Calculated properties

We ran HSE on the S_C-S_C complex in 4H-carborundum (4H polytype, charge +1, spin 1/2, on the hexagonal site of C and the quasi-cubic site of C, about Cs symmetry, nucleus: C with 4 Si at 1.84 to 1.89 Å, 1.84 Å from the atom with the most spin) and found that its A_iso(¹³C) is 40.2 MHz, its dipolar part of the ¹³C hyperfine interaction, (A∥ − A_iso)/2 is 1.32 MHz, its net unpaired spin inside the atomic Voronoi polyhedron is 0.032 electrons, its integrated s spin density inside the atomic PAW sphere is 0.005 electrons and its p-projected spin magnetization within the atom's PAW sphere is 0.003 electrons.
When Si on C's site next to interstitial C in C (space group Fd-3m) (charge +1, spin 1/2, about Cs symmetry, nucleus: C with 3 C at 1.40 to 1.49 Å and 1 Si at 1.78 Å, 2.12 Å from the atom with the most spin) is calculated with r2SCAN on HSE06 geometries (remark: in a test radical the isotropic part was over 25% off the all-electron value), the A_iso(¹³C) is 102 MHz and the dipolar part of the ¹³C hyperfine interaction, (A∥ − A_iso)/2 is 12.0 MHz.
We ran HSE on the Mg_Zr-C_O complex in baddeleyite (zirconium oxide) (charge -1, spin 1/2, on the O site with 3 Zr at a mean 2.09 Å, about C1 symmetry, nucleus: C with 1 O at 1.40 Å, 3 Zr at 2.27 to 2.61 Å and 1 Mg at 2.50 Å, part of the defect and with the most spin) (remark: this charge is never the stable one) and found that its A_iso(¹³C) is 38.8 MHz, its dipolar part of the ¹³C hyperfine interaction, (A∥ − A_iso)/2 is 53.9 MHz, its net unpaired spin inside the atomic Voronoi polyhedron is 0.599 electrons, its integrated s spin density inside the atomic PAW sphere is 0.016 electrons and its p-projected spin magnetization within the atom's PAW sphere is 0.289 electrons.
We ran r2SCAN on HSE06 geometries on the Zn_Al-C_Al complex in sapphire (aluminium oxide) (charge +2, spin 1, about C1 symmetry, nucleus: C with 3 O at 1.28 to 1.30 Å, part of the defect, 2.81 Å from the atom with the most spin) (remark: in a test radical the isotropic part was over 25% off the all-electron value) and found that its A_iso(¹³C) is -0.03 MHz and its dipolar part of the ¹³C hyperfine interaction, (A∥ − A_iso)/2 is 0.45 MHz.